{"compound": "Sr3AuN", "space_group": "Pm-3m", "method": "optB88-vdW", "E_f [eV atom⁻¹]": -0.7}
{"compound": "Al2SiS", "space_group": "I-42d", "method": "PBEsol", "K0 [GPa]": 69}
{"compound": "GeTiO4", "space_group": "P2/c", "system": "at the lattice parameters of GeSiO4", "method": "LDA", "calculated minimum vertical band gap [eV]": 3.029}
{"compound": "Sc3GaAlN5", "space_group": "R3m", "system": "uniaxial strain ∥ [0001]: +3%", "method": "PBEsol", "V/N [Å^3/atom]": 13}
{"compound": "barium aluminum tantalate", "space_group": "Fm-3m", "system": "P = 8 GPa", "method": "PBEsol", "V/N [Å^3/atom]": 12}
{"compound": "alpha-PbO2-type germanium(IV) oxide", "space_group": "Pbcn", "method": "r2SCAN", "E_f [eV atom⁻¹]": -1.8, "expt.": "GeO2 (phase not stated): formation enthalpy -138.7 kcal/mol (crystalline)"}
{"compound": "Au4Al3", "space_group": "I4/mmm", "system": "+3.6% shear deformation between [110] and [001]", "method": "r²SCAN+D4", "density of states within about 0.2 eV of the Fermi energy [states/eV per atom]": 0.145}
{"compound": "Co4Zn", "space_group": "I4/m", "method": "r²SCAN+SOC", "density of states within about 0.2 eV of the Fermi energy [states/eV per atom]": 0.703, "largest local magnetic moment (spin contribution) [μ_B]": 1.798, "maximum absolute local orbital moment [μ_B]": 0.074}
{"compound": "Cs2KRbCa4Sb4", "space_group": "I4mm", "method": "PBEsol", "calculated bandgap [eV]": 1.5}
{"compound": "YAgIn5", "space_group": "P4/mmm", "method": "HSE06", "V/N [Å^3/atom]": 25}
{"compound": "Ru4RhAl5", "space_group": "P4/mmm", "method": "PBEsol", "remark": "without LO-TO splitting", "highest Γ-point phonon frequency [cm-1]": 377}
{"compound": "InGa3Sb4", "space_group": "P3m1", "method": "PBEsol", "E_f [eV atom⁻¹]": -0.1}
{"compound": "MnBeZn2O4", "space_group": "I-42m", "method": "HSE06", "total magnetic moment per atom [Bohr magnetons per atom]": 0.6}
{"compound": "SrNiPtZn2", "space_group": "Cmcm", "method": "vdW-DF3-opt1", "V/N [Å^3/atom]": 18}
{"compound": "Ca2TeI2", "space_group": "R-3m", "method": "rVV10", "V/N [Å^3/atom]": 37}
{"compound": "dilanthanum tritelluride", "space_group": "R-3c", "method": "HSE06", "calculated bandgap [eV]": 2.3, "expt.": "La2Te3 (I-43d): band gap 1.4 eV"}
{"compound": "TaWGe2", "space_group": "Pm", "method": "HSE03", "V/N [Å^3/atom]": 17}
{"compound": "NiAs-type CrTe", "space_group": "P63/mmc", "method": "optB86b-vdW", "total magnetic moment per atom [Bohr magnetons per atom]": 1.8, "expt.": "saturation moment per atom 1.25 μB (0 K)"}
{"compound": "La4N2S3", "space_group": "C2/c", "system": "uniaxial strain ∥ [010]: +3%", "method": "r2SCAN", "d_max from N to its first coordination shell [Å]": 2.420, "average transverse strain [%]": -0.942}
{"compound": "Ti3InN", "space_group": "Pmmm", "method": "mBEEF", "V/N [Å^3/atom]": 15}
{"compound": "CsMgBr3", "space_group": "P63/mmc", "method": "PET-OMAD-S+D3(BJ) (machine-learned potential)", "V/N [Å^3/atom]": 30}
{"compound": "Ga2FeAsS3", "space_group": "Cm", "method": "PBEsol", "remark": "not the ground state", "density of states within about 0.2 eV of the Fermi energy [states/eV per atom]": 0.618, "spin polarization near the Fermi level [%]": -28.27, "largest local magnetic moment (spin contribution) [μ_B]": 2.878}
{"compound": "SnPb2SSe2", "space_group": "P-3m1", "method": "r2SCAN", "remark": "doubtful: the gap is so narrow that the bands may be inverted", "conduction-band effective mass [m_0]": 0.13}
{"compound": "Al2NP", "space_group": "P-4m2", "method": "PET-OMat-S (machine-learned potential)", "isotropic shear modulus μ (Hill approximation) [GPa]": 61.59, "Hill Young's modulus EH [GPa]": 157.7, "c11 [GPa]": 226.2, "c12 [GPa]": 58.78, "c13 [GPa]": 96.64, "c33 [GPa]": 137.1}
{"compound": "Ta2VB4", "space_group": "Immm", "method": "SOGGA", "density of states within about 0.2 eV of the Fermi energy [states/eV per atom]": 0.353}
{"compound": "YZrNi4Ga2", "space_group": "P-6m2", "method": "PBEsol", "lowest zone-centre optic mode frequency (negative when imaginary) [cm-1]": 96.85, "phonon-limited basal-plane resistivity at 300 K [μΩ cm]": 19.11, "ρc (phonon-limited, 300 K) [μΩ cm]": 45.98, "electron-phonon coupling strength λ": 0.380, "electronic mean free path ℓ at 300 K [nm]": 5.050}
{"compound": "BiSb3P4Te4", "space_group": "P1", "method": "r²SCAN+D3(BJ)", "direction-averaged hole mass mh (harmonic mean) [m_0]": 0.444}
{"compound": "Mg4La2AlInO2", "space_group": "I4/mmm", "method": "HISS", "density of states within about 0.2 eV of the Fermi energy [states/eV per atom]": 0.156}
{"compound": "L12 CrPt3", "space_group": "Pm-3m", "method": "PBEsol+DMFT", "highest long-lived on-site d-electron moment in the paramagnetic (PM) phase [μ_B]": 3.538, "maximum short-time (τ = 0) d-shell moment [μ_B]": 3.777}
{"compound": "CdPbGeO4", "space_group": "Pmc2_1", "system": "+0.8% (100) biaxial strain", "method": "HSE06", "V/N [Å^3/atom]": 14}
{"compound": "Be2Si2P3Bi", "space_group": "C2", "method": "r2SCAN", "conduction-band effective mass [m_0]": 0.24}
{"compound": "Cs2Li4Br3Cl3", "space_group": "I222", "method": "PET-OMAD-S (machine-learned potential)", "V/N [Å^3/atom]": 27}